DFT results

optB88-vdW//rev-vdW-DF2 gives H₂ dissociation (H₂* → 2 H*) on Ru(0001) with 2.5 preadsorbed Cp ligands per nm² (surface cell area 1.59 nm²) (remark: not checked against measurements; an adsorbed state may be short-lived) a surface reaction energy ΔE, each adsorbate in its own cell of -0.99 eV.
r2SCAN+rVV10 predicts that the reaction [C2H5O]* + RuCp2 → C5H5* + [C2H5O]Ru(C5H5) (RuCp2 = bis(cyclopentadienyl)ruthenium) at a full inhibitor layer of ethanol (bound by EtOH → C2H5O* + ½ H2; 4.7 per nm²) on bare (111) face of copper (1.48 nm² supercell) (remark: not checked against measurements) has a reaction energy to the fully separated products, referenced to the separated reactants of 2.33 eV.
r2SCAN+rVV10//rev-vdW-DF2 gives CH₃C(C)CH* dissociation to CH₃CC* + CH* on RuAl(100)-Al (remark: not checked against measurements) a surface reaction energy ΔE, each adsorbate in its own cell of 0.99 eV.
r2SCAN+rVV10 gives the reaction N-H* + MoOCl4 → N-MoOCl3* + HCl on AlN(0001) with 75% of the surface Al atoms bearing NH₂ and 25% bearing NH₃ (1.00 nm² supercell) (remark: not checked against measurements; other bonds change too; the adsorbed by-product has given its proton to another atom; the polar slab has an unscreened field) a reaction energy from the separated reactants to the adsorbed products of -1.19 eV and a product desorption energy of 0.51 eV.
r2SCAN+rVV10//rev-vdW-DF2 gives OBO(ads) → BO(ads) + O(ads) on the Rh(111) surface (remark: not checked against measurements; the slab's lower magnetic state isn't used) a surface reaction energy ΔE, each adsorbate in its own cell of 0.57 eV.
rev-vdW-DF2 gives the reaction AlH(Me-amd)* → Al(Me-amd)* + H* on Al/Rh-terminated RhAl(110) (Me-amd: N,N'-dimethylacetamidinate) (remark: this method puts whole depositions too far uphill) a surface reaction energy ΔE, each adsorbate in its own cell of -0.03 eV.
RPBE//rev-vdW-DF2 predicts that the step in which adsorbed MoCl₅ and adsorbed SiCl₃ react to give adsorbed MoCl₄ and adsorbed SiCl₄ on Si-terminated Mo₃Si(110) (remark: this method puts whole depositions too far uphill) has a surface reaction energy ΔE, each adsorbate in its own cell of 0.48 eV.
HSE06-D3(BJ)//r2SCAN+rVV10 predicts that the reaction Cl(g) + H* → HCl(g) (abstraction by a radical) at a surface Si atom on H-terminated Si(110) (1.25 nm² surface cell) (remark: not checked against measurements) has a reaction energy with both reactants and products at infinite separation of -1.12 eV, a reaction energy excluding product desorption (separated reactants to adsorbed products) of -1.38 eV and an E_des of the gaseous product of 0.26 eV.
rev-vdW-DF2//r2SCAN+rVV10 predicts that the reaction Mo(C6H6)2 → C12H11Mo* + H* (by C-H scission) at a full inhibitor layer of acetic acid (bound by AcOH → C2H3O2* + ½ H2; 7.4 per nm²), less one molecule per cell, on bare (110) face of tungsten (1.48 nm² supercell) (remark: not checked against measurements; a product has no bond to the surface, and might desorb; a structure isn't fully relaxed) has a reaction energy from the separated reactants to the adsorbed products of 1.22 eV.
optB88-vdW//rev-vdW-DF2 gives loss of one H atom from adsorbed CHCHCHCHCH to the surface, forming CHCHCCHCH* and H*, on Al-terminated CuAl₂(001) (θ phase) (remark: not checked against measurements) a surface reaction energy ΔE, each adsorbate in its own cell of 0.05 eV.
optB88-vdW//rev-vdW-DF2 predicts that the reaction NH* + O* → OH* + N* on Sc/Si-terminated ScSi(010) (axes c < a < b) (remark: not checked against measurements; the program warned about an electronic state) has a surface reaction energy ΔE, each adsorbate in its own cell of 0.22 eV.
ωB97M-V//r2SCAN+rVV10 gives the reaction O-H* + Hf(MeCp)2Me(OMe) → O-Hf(MeCp)2(OMe)* + CH4 (Hf(MeCp)2Me(OMe) = methoxo(methyl)bis(methylcyclopentadienyl)hafnium) on amorphous SiO₂ surface bearing 4.1 OH groups per nm² (1.45 nm² supercell) (remark: not checked against measurements; one patch of a glass that a learned potential made; the gaseous product is hardly bound there; the reference surface relaxed to a lower form; the slab has a lower form) a reaction energy from the separated reactants to the adsorbed products of -2.81 eV.
RPBE//rev-vdW-DF2 predicts that loss of one F atom from adsorbed SiF₃N(CH₃)₂ to the surface, forming SiF₂N(CH₃)₂* and F*, on Si-terminated NiSi₂(111) (remark: not checked against measurements) has a surface reaction energy ΔE, each adsorbate in its own cell of -0.15 eV.
r2SCAN+rVV10 gives the reaction [C6H6N]* + Zr(NMe2)4 → NMe2* + [C6H6N]Zr(NMe2)3* (Zr(NMe2)4 = tetrakis(dimethylamido)zirconium) at a full inhibitor layer of aniline (bound by aniline → C6H6N* + ½ H2; 4.5 per nm²), less one molecule per cell, on clean (100) surface of TiN (1.78 nm² supercell) (remark: not checked against measurements; a product has no bond to the surface, and might desorb; other bonds change too) a reaction energy from the separated reactants to the adsorbed products of -0.05 eV.
rev-vdW-DF2//r2SCAN+rVV10 gives the reaction [C4H9S]* + MoCp2H2 → H* + [C4H9S]MoH(C5H5)2 (MoCp2H2 = bis(cyclopentadienyl)dihydridomolybdenum) at a full inhibitor layer of butanethiol (bound by BuSH → C4H9S* + ½ H2; 5.9 per nm²) on bare (110) face of molybdenum (1.54 nm² supercell) (remark: not checked against measurements; other bonds change too) a reaction energy from the separated reactants to the adsorbed products of 3.91 eV and a reaction energy to the fully separated products, referenced to the separated reactants of 1.82 eV.
RPBE//rev-vdW-DF2 gives the SiIOH* ⟶ SiOH* + I* dissociation on the mixed Ru/Si-terminated (110) facet of RuSi (CsCl type) (remark: not checked against measurements) a surface reaction energy ΔE, each adsorbate in its own cell of -0.26 eV.
r2SCAN+rVV10//rev-vdW-DF2 gives the reaction Ni(acac)2* → Ni(acac)* + acac* on Al/Ni-terminated NiAl(110) (acac: acetylacetonate) (remark: this method puts whole depositions too far uphill) a surface reaction energy ΔE, each adsorbate in its own cell of -0.26 eV.
rev-vdW-DF2 on r2SCAN+rVV10 geometries gives the reaction Si-CH3 + NH3 → Si-NH2 + CH4 of one molecule with one Si-CH3 bond in porous organosilicate glass (SiCOH) with two methyl groups to three Si (modelled as Si27C18O45H54) (at one 1.84 Å bond picked for a low transition state, with the attacked Si bonded to 3 O and 1 C, and the leaving C to 3 H and 1 Si at angles of 109°, 112° and 112° to the bond) (remark: the same calculation in r2SCAN+rVV10 missed its lab check on reaction energies; the glass is a bond-switching model) an E(reacted glass) + E(gas-phase by-product) − E(pristine glass) − E(gas-phase reactant) of -0.64 eV.
r2SCAN+rVV10//rev-vdW-DF2 predicts that SiCl₄* dissociation to SiCl₃* + Cl* over Si-terminated HfSi(210) (lattice constants b < c < a) (remark: not checked against measurements) has a surface reaction energy ΔE, each adsorbate in its own cell of -2.12 eV.
rev-vdW-DF2 predicts that the cleavage of adsorbed SiHOCH(CH₂N(CH₃)₂)(CH₃) into surface-bound 1-dimethylamino-2-propoxide and SiH on the nickel-terminated (100) face of delta-Ni₂Si (axes chosen so that b < a < c) (dmap: 1-dimethylamino-2-propoxide) (remark: not checked against measurements) has a surface reaction energy ΔE, each adsorbate in its own cell of 0.15 eV.
RPBE//r2SCAN+rVV10 gives the etch step HBr(g) → Br (on 1 Hf) + H (on 1 O) (HBr splitting its H-Br bond, starting over Hf and O) on hydroxylated monoclinic HfO2(001), with 7.6 bridging OH per nm² (1.06 nm² cell) (remark: not checked against measurements) a product energy with respect to the separated reactants of -0.74 eV.
RPBE//rev-vdW-DF2 gives the reaction Ni(CH3N(CH3)CHCH(CH3)O)(dmap)* → Ni(dmap)* + CH3N(CH3)CHCH(CH3)O* on Ni/Si-terminated NiSi(111) (dmap: 1-dimethylamino-2-propoxide) (remark: this method puts whole depositions too far uphill) a surface reaction energy ΔE, each adsorbate in its own cell of -1.69 eV.
r2SCAN+rVV10 gives the etch step *Zr + *OH + HBr(g) → *Zr-Br + H2O(g) (HBr turning OH into H2O; once the site has reacted with 1 HBr) on bare monoclinic ZrO2(-111) (1.33 nm² cell) (remark: not checked against measurements; other bonds change too) a ΔE (separated reactants → separated products, best site) of -0.38 eV.
optB88-vdW//rev-vdW-DF2 gives CF₂C(O)CC(CF₃)O* → CF₃C(O)CCO* + CF₂* on Ir(211) (remark: not checked against measurements) a surface reaction energy ΔE, each adsorbate in its own cell of -0.63 eV.